Calculated properties

PBEsol on rescaled r²SCAN geometries run on zirconium nitride [No. 225], unsupported 1.13-nm-thick nanosheet with (110) faces, made, 7-monolayer film, J ∥ [001], 300 K (remark: not checked against measurements) finished: G_ball/W = 12.1 G₀/nm, ballistic conductance per unit cross-sectional area = 0.835 ×10¹⁵ S/m², ratio of ballistic conductance per cross-sectional area to that of the bulk = 0.789, ratio of electrical conductivity to that of the bulk for a common constant relaxation time = 0.545, relative contribution of the majority spin channel to the total ballistic conductance = 51 %
r2SCAN run on cubic boron nitride, complex formed by a missing N atom and the H interstitial, C3v-symmetric defect, net charge +2 (remark: the H fills the vacancy) finished: d(H–B) at the defect (96-atom host supercell, 1 k-point) = 1.445 Å, net integrated spin magnetization = 0 μ_B
r²SCAN+rVV10 run on Pt_2 on hydroxylated monoclinic HfO2(-111), terminal OH density 2.3 nm⁻², bridging OH density 2.3 nm⁻², minimum-energy surface-parallel geometry finished: shortest Pt-Pt distance in the cluster = 2.42 Å, shortest adsorbate–O(surface) distance = 2.15 Å, net Bader charge of the cluster = -0.14 e, net spin magnetisation of the cluster by Hirshfeld partitioning = 0.1 μ_B, E_adh, frozen free-cluster reference (positive = bound) = 3.54 eV
transition-state theory on rev-vdW-DF2//r²SCAN+rVV10 run on α-cristobalite SiO2(101) with 4.9 single silanols per nm², reaction O-Ti(OEt)3* + H2O → O-Ti(OH)(OEt)2* + EtOH (co-reactant's ligand exchange; following O-H* + Ti(OEt)4 → O-Ti(OEt)3* + EtOH; the grafted Ti is bonded to one O of the surface), 1.63 nm² cell (remark: r2SCAN+rVV10 missed its lab check on barriers; the products lie above the transition state) finished: lg(r/s⁻¹) per vacant site for reaction from the gas phase at 300 °C and 1 Torr = 4.9, lg(r/s⁻¹) per vacant site for reaction from the gas phase at 400 °C and 1 Torr = 4.4, log10 of the rate constant (s⁻¹) for reaction from the adsorbed state at 100 °C = 9.8, log10 of the rate constant (s⁻¹) for reaction from the adsorbed state at 200 °C = 10.4, log10 of the rate constant (s⁻¹) for reaction from the adsorbed state at 300 °C = 10.8, log10 of the rate constant (s⁻¹) for reaction from the adsorbed state at 400 °C = 11.0
r²SCAN+rVV10 on rev-vdW-DF2 geometries run on bare GaN(10-10) surface, ordered monolayer of the carboxylic acid C12H25NO2 (R-COOH → RCOO* + H*, R = 11-aminoundecyl, H* on a surface anion), grafting density 3.04 molecules/nm², 1 per simulation cell (remark: this kind of calculation missed its lab check; such changes were mostly too negative) finished: surface-dipole contribution to the work function change on coating (vacuum-level step, no band bending) = -1.44 eV
harmonic transition-state theory on optB88-vdW//rev-vdW-DF2 run on conversion of adsorbed N2O to adsorbed NO plus adsorbed nitrogen on Ru(0001) covered beforehand by 1.3 DMBD per nm², 1.59 nm² cell, dmbd: 2,3-dimethylbutadiene (remark: the same calculation in rev-vdW-DF2 missed its lab check on clean surfaces' barriers) finished: lg(k_fwd/s⁻¹) at 200 °C = 13.0, lg(k_fwd/s⁻¹) at 300 °C = 13.1, lg(k_fwd/s⁻¹) at 400 °C = 13.1, log10 kb (s⁻¹ per site, unit coverages) at 300 °C = -7.1, log10(reaction probability per collision from the gas) at 300 °C, site blocking by the layer ignored = 0.0
optB88-vdW//rev-vdW-DF2 run on SiH3SiHSiH3 adsorbed on Si-terminated PtSi(011) (axes b < a < c) precovered with 3.8 CH3 per nm², slab cell with a surface area of 1.58 nm² (remark: the same calculation in rev-vdW-DF2 missed its lab check on clean surfaces) finished: formation energy referenced to gas-phase SiH4 and H2 = -1.13 eV, coverage-induced change in adsorption energy from the clean surface (positive if weaker) = 0.06 eV
r²SCAN+rVV10 run on bare Rh(111), loss peak (mostly the antisymmetric deformation of CH3 bonded to N) in the infrared difference spectrum (after less before, reacting groups only, field normal to the surface, 20 cm-1 line width) of the step NMe2* + H* → HNMe2 (earlier: HNMe2 dissociates at a bond to H), 1.0 nm² cell (remark: such values missed their lab check in r2SCAN+rVV10; the product may have lower forms) finished: harmonic wavenumber = 1469 cm-1
PBEsol run on C at the Σ5 symmetric tilt grain boundary with [001] tilt axis and (210) GB plane in bcc W, 1 solute atom per 0.90 nm² (remark: the same calculation in r2SCAN missed its lab check) finished: energy change on moving the solute from an interstitial site in bulk W to the most stable segregation site = -2.76 eV
harmonic transition-state theory on rev-vdW-DF2 run on Al(CH3)I(ads) → AlI(ads) + CH3(ads) on Al-terminated ZrAl3-type ZrAl3(110) (remark: this method missed its lab check on barriers) finished: lg(k_fwd/s⁻¹) at 200 °C = 8.0, lg(k_fwd/s⁻¹) at 300 °C = 8.7, lg(k_fwd/s⁻¹) at 400 °C = 9.3, log10 kb (s⁻¹ per site, unit coverages) at 300 °C = 11.8
harmonic transition-state theory on r²SCAN+rVV10//rev-vdW-DF2 run on the reaction N2O* → NO* + N* on Mo(110) precovered with 8.9 Cl per nm², 1.12 nm² cell (remark: the same calculation in rev-vdW-DF2 missed its lab check on clean surfaces' barriers; the layer rearranges into a higher form than its reference, and a lower one may exist; an adsorbed state may be short-lived) finished: lg(k_fwd/s⁻¹) at 200 °C = 7.4, lg(k_fwd/s⁻¹) at 300 °C = 8.4, lg(k_fwd/s⁻¹) at 400 °C = 9.1
PBEsol run on single Al adatom at a close-packed step on the Pt(100) surface finished: energy change for attachment to the step from the lower terrace, relative to the terrace site = -0.194 eV
PBEsol (partly with r²SCAN force constants) + T-matrix and Boltzmann transport run on alpha-Al2O3 [R-3c], interstitial Ni, neutral, averaged over directions (remark: the same calculation in r2SCAN missed its lab check) finished: lattice contribution to the thermal conductivity at 300 K with 1 × 10¹⁷ defects per cm³ = 36.4 W/(m·K), phonon thermal conductivity at 300 K and a defect density of 1 × 10¹⁸ cm⁻³ = 36.2 W/(m·K), phonon thermal conductivity at 300 K and a defect density of 1 × 10¹⁹ cm⁻³ = 34.0 W/(m·K), lattice heat conductivity for 1 × 10²⁰ defects per cubic centimetre at 300 K = 24.1 W/(m·K), lattice thermal conductivity κL (300 K, 1e21 defects/cm³) = 9.61 W/(m·K)
r2SCAN run on rutile germanium dioxide, complex formed by a Si-for-Ge substitution and the H interstitial, q = +1, point group Cs finished: d(H–O) at the defect = 0.987 Å, H...O separation between the hydrogen of the defect and the closest acceptor it points towards = 1.943 Å, mean Si–O distance (defect Si to 3 O neighbours) = 1.749 Å, net integrated spin magnetization = 0 μ_B
r²SCAN+rVV10//rev-vdW-DF2 run on step MoO2Br2* + SiI3* → MoO2Br* + SiBrI3* on the Si-terminated (10-11) facet of hexagonal MoSi2 (remark: the same calculation in rev-vdW-DF2 missed its lab check; the surface itself rearranges; an adsorbate has partly split; close to its periodic image, so may depend on the cell's size; further bonds break past the saddle) finished: reaction barrier referenced to the separately adsorbed reactants = 1.41 eV
r2SCAN run on indium antimonide [No. 216], (111)-oriented surface, relaxed 1×1 slab, thickness 18.9 Å, interlayer spacing at the cut 2.84 Å, one side In-terminated and the other Sb-terminated (remark: may depend on the slab's thickness; on a k-mesh that may miss the band edges) finished: calculated slab band gap including surface states = 0.00 eV
ωB97M-V//ωB97X-D3(BJ) run on reactant complex of the gas-phase ligand exchange SiH(N(CH3)2)3 + Al(CH3)3 → SiH(CH3)(N(CH3)2)2 + Al(N(CH3)2)(CH3)2, in the singlet electronic state (remark: not checked against measurements) finished: relative enthalpy ΔH at 298 K (isolated reactants taken as zero) = -83.6 kJ/mol
r²SCAN+rVV10 run on O vacancy near the interface of SiO2 on both polar faces of 4H-SiC, 3.1 Å into the amorphous SiO2 from interface 1, the Si face, (0001), of 4H-SiC against SiO2, total charge 0, reaction: Si-Si + a free H atom → Si• + H-Si, or a bridge of H (remark: one path at one site in one model; not checked against measurements) finished: ETS vs. neutral site + free H atom = 0.81 eV, energy of the final state relative to the neutral site alone and an isolated H atom = -1.12 eV
TASK run on interstitial H near the interface of Si3N4 on Si(111), 0.3 Å into the Si from interface 1, bonded to 1 N at charge +1, bonded to 1 Si at charge -1 (remark: one site in one model; one charge is only metastable; the same calculation in HSE06 missed its lab check) finished: trap energy ET − EV for the 0/-1 transition, referenced to the Si valence band = 1.19 eV
harmonic transition-state theory on rev-vdW-DF2 run on reaction HfCp2Cl2* + H* → HfCp2Cl* + HCl* on Hf/N-terminated HfN(100) (remark: this method missed its lab check on barriers; only an estimate, as no saddle converged; a reactant or product has no intact minimum) finished: log10 of the forward rate constant in s⁻¹ at 200 °C, per site at unit coverages = -11.4, log10 of the forward rate constant in s⁻¹ at 300 °C, per site at unit coverages = -7.3, log10 of the forward rate constant in s⁻¹ at 400 °C, per site at unit coverages = -4.4
PBEsol on rescaled r²SCAN geometries run on TiAlN2 [No. 141], one C atom captured by the N monovacancy, C next to 3 Al and 3 Ti, including the vacancy's formation, C taken from diamond, removed N referred to the pure element (remark: not checked against measurements) finished: energy of solution ΔE_sol (ZPE not included) = 2.35 eV
HSE06 on r²SCAN geometries run on Ga2O3 in the amorphous phase, O atom (bonded to 4 Ga; to 3 Ga without the defect; 3.72 Å from the defect) at interstitial H (charge -1; as a hydroxyl; nearest metals Ga at 2.4 Å, Ga at 2.6 Å, Ga at 3.0 Å, Ga at 3.4 Å and Ga at 3.4 Å) (remark: such values missed their lab check; a learned potential made the glass; metals trap two of the electrons; includes a lasting rearrangement of the glass) finished: ¹⁷O quadrupolar coupling constant C_Q = 3.63 MHz
RPBE + transition-state theory with a kT/h prefactor run on a Ge dangling bond (backed by three Si) near the interface of SiO2 on relaxed Si0.75Ge0.25(001), 0.5 Å into the Si0.75Ge0.25 from interface 2, total charge 0, reaction: Ge• + H2O → Ge-OH + H (remark: one path at one site in one model; the released atom ends up bonded, not free; an end point may not be fully relaxed; not checked against measurements) finished: order of magnitude, log10(k/s⁻¹), of the forward rate with zero-point vibrational energy correction at 125 °C = -8.0, order of magnitude, log10(k/s⁻¹), of the forward rate with zero-point vibrational energy correction at 400 °C = 0.8
optB88-vdW//rev-vdW-DF2 run on decomposition of Rh(C2H4)2* to Rh(C2H4)* + C2H4* on the (110) face of RhAl terminated by both aluminum and rhodium and carrying 11.9 Al adatoms per square nanometer, slab cell with a surface area of 1.01 nm² (remark: this method puts whole depositions too far uphill) finished: energy of reaction with all species adsorbed separately = -0.75 eV